PBE0-D3(BJ)/SMD//B3LYP-D4 with no outer waters run on aqueous conversion of [Zr(C3H3O4)(OH)(H2O)5]²⁺ (dodecahedral, singlet, ligand bound by 2 carboxyl O, protonated at carboxyl O) to [Zr(C3H3O4)(OH)(H2O)5]²⁺ (capped octahedral, singlet, ligand bound by 1 carboxyl O, protonated at carboxyl O), ligand, in any protonation state: malonate (remark: not checked against measurements) finished: ΔG°(25 °C) = 0.3 kJ mol⁻¹